Calculated properties

## Pt2Cu5Ge [Pbam, no. 55]
r2SCAN meta-GGA results
bandwidth of hyperbolic dispersion: 0.00 eV
interband ε2 averaged over 800–2500 nm: 49

## Y2Ir4Ga3Ge [P-4m2]
r2SCAN meta-GGA results
bandwidth of hyperbolic dispersion: 0.00 eV
interband ε2 averaged over 800–2500 nm: 30

## Pt6Zn5Ge [Immm, no. 71]
r2SCAN meta-GGA results
bandwidth of hyperbolic dispersion: 0.00 eV
interband ε2 averaged over 800–2500 nm: 23

## ordered Ba0.5Sr0.5Mg3 [Amm2, no. 38]
r2SCAN meta-GGA results
bandwidth of hyperbolic dispersion: 0.00 eV
interband ε2 averaged over 800–2500 nm: 40

## NiSnGe [Pnma, no. 62]
r2SCAN meta-GGA results
bandwidth of hyperbolic dispersion: 0.00 eV
interband ε2 averaged over 800–2500 nm: 26

## Sr4Ag3Bi8 [P-4m2, no. 115]
r²SCAN+rVV10 results
bandwidth of hyperbolic dispersion: 0.00 eV
interband ε2 averaged over 800–2500 nm: 34

## PdAu6Zn8 [R-3, no. 148]
r2SCAN meta-GGA results
bandwidth of hyperbolic dispersion: 0.00 eV
interband ε2 averaged over 800–2500 nm: 47

## Ir5In6 [Immm]
r2SCAN meta-GGA results
bandwidth of hyperbolic dispersion: 0.00 eV
interband ε2 averaged over 800–2500 nm: 30

## Ca3Ag5 [P-62m, no. 189]
r2SCAN meta-GGA results
bandwidth of hyperbolic dispersion: 0.00 eV
interband ε2 averaged over 800–2500 nm: 26

## LaYSn [I4/mmm]
r2SCAN meta-GGA results
bandwidth of hyperbolic dispersion: 0.00 eV
interband ε2 averaged over 800–2500 nm: 19

## Ca2Au3Si [Pmm2]
r2SCAN meta-GGA results
bandwidth of hyperbolic dispersion: 0.00 eV
interband ε2 averaged over 800–2500 nm: 20

## KHgIn3 [I4mm, no. 107]
r2SCAN meta-GGA results
bandwidth of hyperbolic dispersion: 0.00 eV
interband ε2 averaged over 800–2500 nm: 22

## SrLa3Al8 [R3m, no. 160]
r2SCAN meta-GGA results
bandwidth of hyperbolic dispersion: 0.00 eV
interband ε2 averaged over 800–2500 nm: 51

## YZr5 [Amm2, no. 38]
r2SCAN meta-GGA results
bandwidth of hyperbolic dispersion: 0.00 eV
interband ε2 averaged over 800–2500 nm: 47

## Y3Mg3Cu2Ga [P-62m, no. 189]
r2SCAN meta-GGA results
bandwidth of hyperbolic dispersion: 0.00 eV
interband ε2 averaged over 800–2500 nm: 36

## YMgNi2Ge2 [P-3m1, no. 164]
r2SCAN meta-GGA results
bandwidth of hyperbolic dispersion: 0.00 eV
interband ε2 averaged over 800–2500 nm: 21

## Mg2PdAl3 [P6_3/mmc, no. 194]
r2SCAN meta-GGA results
bandwidth of hyperbolic dispersion: 0.00 eV
interband ε2 averaged over 800–2500 nm: 44

## FeCoRh6 [P4/mmm, no. 123]
r2SCAN meta-GGA results
bandwidth of hyperbolic dispersion: 0.00 eV
interband ε2 averaged over 800–2500 nm: 79

## Mg3InGa [P2_1/m, no. 11]
r2SCAN meta-GGA results
bandwidth of hyperbolic dispersion: 0.00 eV
interband ε2 averaged over 800–2500 nm: 74

## Pd8TeSe2 [C2/m, no. 12]
r2SCAN meta-GGA results
bandwidth of hyperbolic dispersion: 0.00 eV
interband ε2 averaged over 800–2500 nm: 40

## Y3Mg3AuAl2 [P-62m, no. 189]
r2SCAN meta-GGA results
bandwidth of hyperbolic dispersion: 0.00 eV
interband ε2 averaged over 800–2500 nm: 39

## Ca3Pt9B2As [P-3m1]
r2SCAN meta-GGA results
bandwidth of hyperbolic dispersion: 0.00 eV
interband ε2 averaged over 800–2500 nm: 35

## Y2RuGe [Amm2, no. 38]
r2SCAN meta-GGA results
bandwidth of hyperbolic dispersion: 0.00 eV
interband ε2 averaged over 800–2500 nm: 39

## Zr2Ni6Cu [C2/m, no. 12]
r2SCAN meta-GGA results
bandwidth of hyperbolic dispersion: 0.00 eV
interband ε2 averaged over 800–2500 nm: 57